compound & space group & case & method & remark & result \\
\hline
clean TiN(100) surface & - & surface Ti atom (bonded to 5 N, and to Zn of the adsorbate; 0.1 Å below the adsorbate-free surface's top heavy atom) beside the adsorbed product of the step ZnEt* → Zn* + Et* (earlier: ZnEt2 dissociates at its bond to Et), adsorbed at a surface density of 0.86 × 10¹⁴ per cm² & r2SCAN on r2SCAN+rVV10 geometries & the product may have lower forms & Bader charge of Ti (ground state) 1.78 e; Bader charge of Ti (with the core hole, counting its charge) 1.40 e \\
bare C54-TiSi2(001) & - & surface Ti atom (bonded to H and 8 Si, and to C and Al of the adsorbate; level with the adsorbate-free surface's top heavy atom) beside reacted AlHMe2 (split into C2H6Al (on Si and Ti) and H (on Si and Ti)), coverage 0.64 per nm² & r2SCAN on r2SCAN+rVV10 geometries & the thin slab distorts; the surface is metastable, as it has a lower form; other products may be lower & Bader charge of Ti (ground state) 1.26 e; Bader charge of Ti (with the core hole, counting its charge) 0.86 e \\
rutile TiO2 & - & Ga on the Ti site paired with Ga on the Ti site, charge -2, atom: Ti with 6 O at 1.85 to 2.09 Å, 3.5 Å from the defect & r2SCAN meta-GGA & - & Bader charge of Ti (ground state) 2.33 e; change in the Bader charge of Ti (from the perfect crystal) -0.02 e \\
HfSiO4 & I41/amd & Ti on the Hf site paired with a H interstitial defect, charge +1, atom: Ti with 8 O at 1.91 to 2.33 Å, part of the defect & r2SCAN meta-GGA & - & Bader charge of Ti (ground state) 2.37 e \\
2H-MoS2 & - & Ti on the Mo site paired with a missing S atom, 2H polytype, at the measured lattice, charge 0, atom: Ti with 5 S at 2.32 to 2.39 Å, part of the defect & r2SCAN meta-GGA & the ground state's spin is unsure & Bader charge of Ti (ground state) 1.57 e \\